Compound	Case	Theory	Remark	Result
elementary step Pt(acac)* + O* → Pt(CH₃C(O)CHC(CH₂)O)* + OH* on the Pt(111) surface	acac: acetylacetonate	harmonic transition-state theory on RPBE//rev-vdW-DF2	the barrier may be too low, as DFT didn't follow the whole path	log10 k_fwd (s⁻¹ per site, unit coverages) at 200 °C -5.9; log10 k_fwd (s⁻¹ per site, unit coverages) at 300 °C -3.0; log10 k_fwd (s⁻¹ per site, unit coverages) at 400 °C -0.9; base-10 logarithm of the per-site reverse rate constant in s⁻¹ at 300 °C and unit coverages 4.3
aqueous cleavage of the Si-O bond of Si(OSi(OH)3)2F-OSi(OH)3 (a cluster model of SiO2) by OH⁻	3 extra explicit H2O, [etchant] = 1 M, associative alternative to the lowest pathway found	r2SCAN-D4/SMD//B3LYP-D4	this method missed its lab check	ΔG‡(25 °C, largest rise from reactants or any earlier minimum) 58.0 kJ mol⁻¹
gaseous CuCl(vtms)	name: chloro(vinyltrimethylsilane)copper	G0W0@ωB97X-D3(BJ)//ωB97X-D3(BJ)	not checked against measurements	binding energy of the occupied level numbered 13 from the HOMO, degenerate sets counted once 14.4 eV; binding energy of the occupied level numbered 14 from the HOMO, degenerate sets counted once 14.8 eV; binding energy of the occupied level numbered 15 from the HOMO, degenerate sets counted once 15.3 eV; binding energy of the occupied level numbered 16 from the HOMO, degenerate sets counted once 16.1 eV; binding energy of the occupied level numbered 17 from the HOMO, degenerate sets counted once 17.2 eV; binding energy of the occupied level numbered 18 from the HOMO, degenerate sets counted once 20.1 eV
polar orthorhombic Hf₀.₅Zr₀.₅O₂ (space group 29) with cation-site Zn at 3.12% and compensating O vacancies on 1.56% of the O sublattice	(001) film with ε_xx = ε_yy = +2% in the film plane, one Zr₁₆Hf₁₅ZnO₆₃ SQS supercell, all polar units switched together via the tetragonal phase	r2SCAN+rVV10	not checked against measurements; the tetragonal structure is no minimum here, so the path may pass by others	energy of the switched state relative to the initial state, with the dopant sites unchanged 9.2 meV per formula unit; P_s = ΔP/2 along the c axis 42.1 μC/cm2
SiH₃N(CH₃)₂ adsorbed on the mixed cobalt/silicon-terminated (100) face of CoSi already covered with 3.4 CH₂CHCH₂ species per square nanometer	cell cross-section 1.17 nm^2	rev-vdW-DF2	an adsorbed state may be short-lived; it may split as it lands	shortest adsorbate-to-substrate Si–Co bond distance 2.31 Å; minimum Si(ads)-Si(surf) bond distance 2.82 Å; shortest adsorbate-to-substrate H–Co bond distance 1.49 Å; max. C-N bond length (adsorbate) 1.47 Å; N-Si bond length of the adsorbed species 1.80 Å; max. Si-H bond length (adsorbate) 1.90 Å
AbbA BaC-stacked PtSSe/GaS heterobilayer with PtSSe on top, ordered Se-Pt-S from the bottom	sites labeled bottom to top, uppercase for anions and lowercase for cations, strained to the same lattice parameter	r2SCAN+rVV10	not checked against measurements	computed bandgap energy 1.7 eV
surface-fluorinated (1̄11)-oriented monoclinic HfO₂ (fluorine areal density 18.3 nm⁻²)	C atom (bonded to 3 H, and to Hf of the surface) of intact adsorbed InMe3, adsorbed at a surface density of 0.76 × 10¹⁴ per cm²	PBEsol ΔSCF on r2SCAN+rVV10 geometries	its lab check passed, but had no case like this; the surface is metastable, as it has a lower form; partly dissociated, with a bond stretched by over 18%; at best metastable, as a reacted form is lower; a bond of the surface opens	E_B(C 1s) (adsorbate-free surface E_vac = 0, calibrated to one experimental line) 289.95 eV
reaction Co(iPr-amd)2(g) + 2 SiH3N(CH3)2(g) → CoSi2(s) + 4 CH2CNCCH(g) + 2 CH3NCH2(g) + 15 H2(g)	iPr-amd: N,N'-diisopropylacetamidinate	optB88-vdW//rev-vdW-DF2	this method missed its lab check, putting depositions too far uphill	reaction energy without zero-point or thermal corrections 23.52 eV; free energy change of the reaction at 200 °C, 1 bar of each gas 7.99 eV; free energy change of the reaction at 300 °C, 1 bar of each gas 5.45 eV; free energy change of the reaction at 400 °C, 1 bar of each gas 2.87 eV
a-In–Ga–Zn–O with cation ratio In:Ga:Zn = 1:3:6	Zn atom (neighbours O at 1.95, 1.98 and 2.08 Å; H at 1.76 Å; nearest metal Zn at 2.82 Å; 1.76 Å from the defect) at an O vacancy holding one H (charge 0; as H on metal; the missing O was bonded to 1 Ga and 3 Zn; nearest metals Zn at 1.8 Å, Zn at 2.0 Å, Ga at 2.2 Å, Zn at 2.5 Å and Zn at 3.2 Å)	HSE06 on r2SCAN geometries	not checked against measurements; a learned potential made the glass; the isotropic part lacks core polarization; this form is never the stable one in HSE06	Fermi contact term a_iso for ⁶⁷Zn 20.9 MHz; smallest-magnitude principal value of the ⁶⁷Zn hyperfine tensor 19.2 MHz; ⁶⁷Zn HFC tensor principal value of intermediate magnitude 19.6 MHz; ⁶⁷Zn hyperfine principal value (largest in magnitude) 24.1 MHz
the reaction SiH3N(CH3)2* → SiH2N(CH3)2* + H* on Si-terminated NiSi2(111) precovered with 1.7 PF3 per nm²	1.15 nm² cell	r2SCAN+rVV10//rev-vdW-DF2	the same calculation in rev-vdW-DF2 missed its lab check on clean surfaces' barriers; the barrier may be too high, as the path starts above the reactants' lowest state; the saddle has no imaginary mode on a rigid slab	difference in gas-referenced transition-state energy between the covered and clean surfaces (covered − clean) -0.10 eV
Si	platinum–zinc complex (Pt(Si)–Zn(Si)), charge -1, spin 1/2, about Cs symmetry, nucleus: Zn with 3 Si at 2.35 to 2.37 Å and 1 Pt at 2.54 Å, part of the defect, 2.54 Å from the atom with the most spin	HSE06	sensitive to the k-mesh	C_Q(⁶⁷Zn) 40.4 MHz; EFG asymmetry parameter η 0.22; Voronoi spin population of the atom 0.022 electrons; s-orbital spin population in the atom's PAW sphere -0.002 electrons; local p-channel spin population (PAW-sphere projection) 0.007 electrons; d-orbital spin population in the atom's PAW sphere 0.007 electrons
GaF₃(011̄2) with a single GaF₃ unit added	reaction Ga(NMe2)2* + F* → GaF(NMe2)2(g) at the added Ga atom (originally bonded to 6 F), 2.01 nm^2 surface supercell	ωB97M-V//r2SCAN+rVV10	not checked against measurements; a state may be metastable	etch product desorption energy 4.29 eV
F-43m BAs containing 5.7×10²⁰ cm⁻³ of Cd_B defects (1.56% of B sites)	neutral dopants in a periodic supercell, undoped r2SCAN lattice parameters, without SOC	LAK on r2SCAN geometries	not checked against measurements; its carriers are neither clearly free nor bound; the valence band edge is ill-defined	computed mean energy of the in-gap impurity band above the valence band maximum 0.14 eV; computed minimum energy E_min of the impurity-derived gap states (vs. VBM) 0.00 eV; computed upper edge of the in-gap impurity band relative to the VBM 0.33 eV; in-gap impurity band (IB) occupancy 65 %; percentage cadmium character of the dopant-induced band in the gap 12 %; projection of the in-gap impurity band onto the atoms adjacent to Cd 26 %
cuprite (Cu₂O)	zinc–hydrogen complex (Zn(Cu)–Hᵢ), q = 0	r²SCAN	-	Q_Cu (Bader, single atom at r = 3.4 Å from the defect centre) 0.55 e; Q_O (Bader, single atom at r = 3.4 Å from the defect centre) -1.10 e
chlorinated α-Al₂O₃(0001) with surface densities of 5.1 nm⁻² terminal Cl and 5.1 nm⁻² bridging OH	reaction O-H* + AlCl3 → O-AlCl2* + HCl (first ligand exchange), slab area 1.37 nm² per cell	r2SCAN+rVV10	-	length of the newly formed Al–O bond in the product 1.92 Å
SiO₂ (amorphous, F coverage 4.1 nm⁻²)	etch step (*O)3SiF + CF2(g) → (*O)2SiF-CF2-*O (CF2 inserting into the Si-O back bond), reactive Si starting with F, O, O, O neighbours at 1.56, 1.61, 1.62, 1.64 Å, losing its 1.62 Å bond, 1.45 nm² simulation cell	transition-state theory on HSE06-D3(BJ)//r2SCAN+rVV10 with a ωB97M-V cluster correction	r2SCAN+rVV10 missed its lab check on barriers; one patch of a glass that a learned potential made; one site of one small amorphous model; the surface is metastable, as it has a lower form	log10 of the elementary-step rate per free surface site in s⁻¹ from the gas at p = 1 Torr and T = 25 °C -10.8; log10 of the elementary-step rate per free surface site in s⁻¹ from the gas at p = 1 Torr and T = 250 °C -5.8; log10 of the elementary-step rate per free surface site in s⁻¹ from the gas at p = 1 Torr and T = 600 °C -3.0; log10 of the rate constant in s⁻¹ for reaction from the adsorbed state at 25 °C -4.1; log10 of the rate constant in s⁻¹ for reaction from the adsorbed state at 250 °C 2.4; log10 of the rate constant in s⁻¹ for reaction from the adsorbed state at 600 °C 5.8